Calculated properties

## β-silicon nitride, O_N-Hf_Si associate, charge 0, spin 1/2, on the N site with 3 Si at a mean 1.73 Å, about Cs symmetry, nucleus: Si with 1 O at 1.70 Å and 3 N at 1.70 to 1.71 Å, 3.29 Å from the atom with the most spin
DD-PBE0 on HSE06 geometries results
remark: this charge is never the stable one
net spin within the atom's Voronoi cell: 0.004 electrons

## Si vacancy near the SiO2/Si(001) interface (model 3), in Si, 4.9 Å from interface 1, site coordinated by 4 Si, EF at the Si VBM, chemical potential referenced to Si
HISS results
remark: one site in one model; a nearby site is lower; a lower state of another sort isn't counted; not checked against measurements
formation energy of the -1 charge state: 5.07 eV

## 4H-SiC(000-1) with one H on each top C atom, after adsorbing 12.2 O per nm², 0.98 nm² surface cell
r2SCAN+rVV10 results
remark: a rebuilt layer, which a real surface needn't reach; from a provisional projection; on the hexagonally stacked one of this polytype's two terraces
mean O–Si pair ICOHP for added O located more than 0.6 Å below the topmost of its 2 bonded Si: -8.94 eV
average ICOBI(O–Si) (added O bound to 2 Si, one or more of which sit over 0.6 Å above it): 0.76

## hexagonal molybdenum ditelluride, Na_i
DD-RSH-CAM results
nearest-neighbour distance dNN of Na (neighbour: Te), charge +1: 2.85 angstrom
nearest-neighbour distance dNN of Na (neighbour: Te), charge 0: 2.83 angstrom

## AlSb (aluminum antimonide) (space group #216), Ti_Al
HSE06 hybrid DFT results
remark: unreliable, as a larger cell changes the relaxation energy greatly; this method missed its lab check on levels
structural relaxation energy after a defect of charge -1 captures a hole: 0.09 eV

## polar orthorhombic (Pca21) Hf0.75Zr0.25O2 with Mg on 3.12% of the cation sites and compensating vacancies on 1.56% of the O sites, stress-free, one quasi-random Hf23Zr8MgO63 cell, lowest unconstrained path found for polarization reversal in 32 formula units
DFT (PBEsol) results
remark: not checked against measurements
ferroelectric switching energy barrier: 52.2 meV per formula unit

## In-Ga-Zn oxide (amorphous, 2:1:3 metal atomic ratio), O atom (bonded to 1 In and 3 Zn; to 2 In and 2 Zn without the defect; 2.49 Å from the defect) at interstitial H (charge -1; as H on metal; nearest metals Zn at 1.7 Å, In at 1.8 Å, Zn at 2.7 Å, Zn at 2.8 Å and Zn at 3.0 Å)
HSE06 on r2SCAN geometries results
remark: such values missed their lab check; a learned potential made the glass; usually not the lowest form at this charge; includes a lasting rearrangement of the glass
C_Q(¹⁷O): -1.97 MHz

## w-aluminum nitride, H_i-Li_Al associate, charge -1, C3v symmetry, local vibrational mode: the 2nd highest of 2, mostly of atoms other than the defect's H and Li, in a phonon gap
PBEsol at r2SCAN's lattice results
remark: its lab check passed, but had no case like this
wave number within the harmonic approximation: 589 cm^-1

## anatase TiO2 with 1 Y for Ti and 1 V for Ti in 16 formula units, lowest arrangement found, stress-free, space group P1
HSE06 on r2SCAN+rVV10 geometries results
remark: not checked against measurements
calculated band gap: 3.5 eV

## YAG (YAG) (space group #230), Li_Y
HSE06 hybrid DFT results
300 K emission peak width (FWHM) for capture of a CBM electron by the -1 charge state: 0.74 eV

## zinc-blende gallium phosphide (space group #216), V_P, q = +3
r2SCAN meta-GGA results
q_Bader(Ga) averaged over 4 atoms 2.9 Å from the defect center: 0.74 e
q_Bader(P) averaged over 12 atoms 3.9 Å from the defect center: -0.78 e

## orthorhombic (Pca2_1) Hf0.5Zr0.5O2(001) ferroelectric capacitor with Ti-terminated TiN(111) electrodes at zero bias, 8 cation planes thick, ordered alloy, rock-salt TiN strained to fit the film, abrupt single-domain model, polarization counted from cubic fluorite, polarized from bottom to top, with one added O atom between cation planes 2 and 3 from the bottom, one per 79 Å², neutral cell
r2SCAN+rVV10 results
remark: not checked against measurements; the film became distorted at an interface
uncorrected formation energy of the extra O referenced to O2 at 0 K: -3.08 eV
number of electrons accepted from the defect by the atoms of the bottom electrode itself, from Bader charge analysis: -0.12
number of electrons accepted from the defect by the atoms of the top electrode itself, from Bader charge analysis: -0.04
Bader charge of the added O: -1.26 e

## bimolecular oxidative-addition reaction between Mo(CO)5(g) and H2S(g) producing MoH(SH)(CO)5(g)
PBE0-D3(BJ)//ωB97X-D3(BJ) results
remark: the same calculation in ωB97M-V missed its lab check on activation energies
activation enthalpy at 298 K relative to the separated reactants on the singlet surface: -2.1 kJ/mol

## GaN(10-10), with one NH2 on each top Ga and one H on each top N, recoil ejection of Ga(NH2) from the surface, kick along the outward normal to the group Ga(NH2) as a whole, which has 3 Ga-N bonds to the surface and whose Ga lies 2.47 Å below the highest atom, 0.99 nm² cell at 0 K, one trajectory after a recoil of 12.65 eV
r2SCAN molecular dynamics results
remark: may be off, as the trajectory didn't conserve energy well
potential energy change at 144.14 fs: 9.30 eV
potential energy change at 202.39 fs: 9.22 eV
potential energy change at 263.3 fs: 8.91 eV

## α-cristobalite SiO2(101) with 4.9 F per nm², one impact of a neutral 50 eV Ar atom, incident along the normal, aimed at a point 0.1 Å from the highest Si atom, on a line that passes 0.72 Å from F 1.3 Å above the top and 0.10 Å from Si 0.1 Å below the top, slab at 0 K
r2SCAN molecular dynamics results
remark: not checked against measurements; one trajectory, not a mean
kinetic energy retained by the reflected argon: 3.87 eV
energy ratio E1/E0 of the scattered Ar projectile: 7.7 %
polar emission angle of reflected argon, measured from the target normal: 54 °
scattering angle of reflected Ar relative to the incident direction: 126 °

## gas-phase addition Mo((CH3)3CN)2Cl2 + H2 → MoH((CH3)3CNH)((CH3)3CN)Cl2
r2SCAN-D4//ωB97X-D3(BJ) results
remark: not checked against measurements
ΔHr(T = 298 K): 19.3 kJ/mol

## corundum (alumina), V_O-Zn_Al associate, charge +2, spin 1/2, about C1 symmetry, nucleus: O with 4 Al at 1.87 to 1.96 Å, 3.77 Å from the atom with the most spin
HSE06 hybrid DFT results
Fermi contact hyperfine coupling a_iso of ¹⁷O: -3.69 MHz
anisotropic ¹⁷O hyperfine coupling constant b (A∥ = a + 2b): -4.13 MHz
nuclear quadrupole coupling constant of ¹⁷O: 2.42 MHz
EFG asymmetry parameter η: 0.38
net spin within the atom's Voronoi cell: 0.023 electrons
s-orbital spin population in the atom's PAW sphere: 0.001 electrons

## gaseous Si(OMe)3(acac), name: (acetylacetonato)trimethoxysilane
ωB97X-D3(BJ) results
zero-point energy: 6.674 eV

## a-InGaO (In:Ga = 1:1), Ga atom (bonded to 5 O at 1.85 to 2.12 Å), melt-quench model no. 6, without defects
r2SCAN meta-GGA results
remark: such values missed their lab check; a learned potential made the glass
gallium-71 quadrupolar coupling C_Q: -29.7 MHz
EFG asymmetry parameter η: 0.60

## niobium (110) surface, bare before adsorption, with 19.6 × 10¹⁴ F atoms/cm² adsorbed, reaction 1/2 F2(g) → F(surface), 0.92 nm² surface cell
RPBE//r2SCAN+rVV10 results
remark: r2SCAN+rVV10 missed its lab check; a rebuilt layer, which a real surface needn't reach
mean differential reaction energy over the range from zero to this coverage: -4.00 eV
ΔEr averaged over the coverage interval starting at 13.0 nm⁻² and ending at this coverage: -3.28 eV

## H2O adsorbed on Ru/Si-terminated CsCl-type RuSi(110) precovered with 14.4 Si per nm², 0.97 nm² cell
RPBE//rev-vdW-DF2 results
remark: the same calculation in rev-vdW-DF2 missed its lab check on clean surfaces; it binds differently on the clean surface
coverage-induced change in adsorption energy from the clean surface (positive if weaker): 0.07 eV

## Si3Ge (P-4m2) with Zn on 6.25% of the Ge sites (7.5×10²⁰ cm⁻³), ordered alloy, periodic array of neutral dopants, at the undoped r2SCAN lattice, no spin-orbit coupling
r2SCAN meta-GGA results
remark: not checked against measurements
energy of the conduction valley at 0.33 of the way from Γ to Z relative to the band edge in the undoped host: 0.189 eV
change on doping in the energy of the conduction valley at 0.33 of the way from Γ to Z relative to the band edge: -0.020 eV

## aqueous cleavage of the Ge-F bond of Ge(OH)3-F by F⁻, 1 M etchant, 3 more waters treated explicitly, associative channel
B3LYP-D4/C-PCM results
remark: this method missed its lab check
Gibbs free energy rise ΔG (25 °C, between the two barrier-defining points of ωB97M-V): 26.2 kJ/mol

## AuAl2 (purple plague) (space group #225), isolated 0.21 nm thick (110) slab, 1-atomic-layer slab, [001] transport direction, 300 K
PBEsol on rescaled r2SCAN geometries results
remark: not checked against measurements
ballistic conductance per unit width at E − EF = -0.2 eV: 3.40 G₀/nm
ballistic conductance per unit width at E − EF = -0.1 eV: 3.62 G₀/nm
ballistic conductance per unit width at E − EF = +0.1 eV: 3.49 G₀/nm
ballistic conductance per unit width at E − EF = +0.2 eV: 2.95 G₀/nm

## a-GaZnO (Ga:Zn = 1:2), Zn atom (bonded to 4 O; 3.91 Å from the defect) at interstitial H (charge -1; as a hydroxyl; nearest metals Zn at 2.4 Å, Ga at 2.6 Å, Zn at 2.6 Å, Ga at 2.6 Å and Zn at 3.0 Å)
HSE06 on r2SCAN geometries results
remark: such values missed their lab check; a learned potential made the glass; metals trap two of the electrons, and in HSE06 such forms are almost never as stable as charge +1
QCC C_Q for Zn-67: 40.1 MHz

## wz-ZnO:Na,Y with 4.17% Na and 4.17% Y as percentages of all cation sites, 0 GPa, one Zn44Na2Y2O48 quasirandom supercell, lowest of the unconstrained ferroelectric switching paths found, 48 formula units
r2SCAN+rVV10 results
remark: not checked against measurements
ferroelectric switching energy barrier: 59.0 meV per formula unit

## Al3GaP4 (space group #215), C_Al, ordered structure, atoms exchanged with the bulk elements
HSE06 hybrid DFT results
remark: not checked against measurements
formation energy for EF in the middle of the band gap: 4.98 eV
thermodynamically stable charge state at EF = E_VBM + Eg/2: 1 e
defect formation energy at the valence band maximum (q = +1): 3.82 eV
defect formation energy at the valence band maximum (q = 0): 5.58 eV
defect formation energy at the valence band maximum (q = -1): 7.38 eV

## a-InZnO (In:Zn = 1:3), O atom (neighbours Zn at 1.95 Å (which has 4 O), Zn at 1.97 Å (4 O), Zn at 2.01 Å (4 O), In at 2.28 Å (5 O)), quenched sample no. 5, free of defects, convolved with a 1 eV broadening function, energies calibrated on the observed peak of ZnO
r2SCAN with a full core hole results
remark: not checked against measurements; a learned potential made the glass
O K-edge σ_abs at peak 1 of 3: 1.01 Mb
O K-edge XAS peak cross-section (peak 2 of 3): 0.83 Mb
σ_abs at the 3rd of 3 O K-edge peaks: 0.64 Mb

## O vacancy near the interface of an amorphous Al2O3 layer on a MoS2 monolayer, 6.2 Å into the amorphous Al2O3 from interface 1, total charge 0, reaction: the O vacancy + H2 → 2 H on its cations
HSE06+D3(BJ) + transition-state theory with a kT/h prefactor results
remark: one path at one site in one model; may include a change elsewhere in the stack; more than one step, with one saddle converged; not checked against measurements
log10(k_rev/s⁻¹) with zero-point energy correction at 125 °C: -23.8
log10(k_rev/s⁻¹) with zero-point energy correction at 400 °C: -8.5

## alpha-germanium, V_Ge-Ga_Ge associate, at the measured lattice, charge -2, spin 1/2, about Cs symmetry, nucleus: Ge with 4 Ge at 2.45 to 2.47 Å, 4.3 Å from the atom with the most spin, mean of 2 alike
DD-PBE0 on HSE06 geometries results
remark: probably depends on the cell's size; sensitive to the k-mesh; the isotropic part lacks core polarization
⁷³Ge Fermi contact hyperfine interaction: -5.53 MHz
anisotropic ⁷³Ge hyperfine coupling constant b (A∥ = a + 2b): -1.88 MHz

## a-GaZnO (Ga:Zn = 1:5), O atom (bonded to 4 Zn; 3.79 Å from the defect) at interstitial H (charge -1; as a hydroxyl; nearest metals Zn at 2.3 Å, Zn at 2.3 Å, Zn at 2.4 Å, Zn at 2.4 Å and Zn at 2.5 Å)
r2SCAN meta-GGA results
remark: not checked against measurements; a learned potential made the glass; it may ionize in a larger cell; metals trap two of the electrons, and in HSE06 such forms are almost never as stable as charge +1; includes a lasting rearrangement of the glass; without the cell's charged background, about 0.2 eV higher per unit of positive charge; with the core hole its sign may differ
initial-state ΔBE(O 1s) vs. the O mean in the defect-free film: -0.42 eV
O 1s binding energy shift in the initial-state approximation, relative to the same atom without the defect: -0.23 eV

## In0.5Ga0.5As(110) (clean surface), N atom (bonded to 2 C, and to Ga of the surface) of intact adsorbed pyridine, surface coverage 0.69 nm⁻²
r2SCAN on r2SCAN+rVV10 geometries results
remark: the alloy is an ordered stand-in
ground-state partial charge on N from Bader analysis: -1.37 e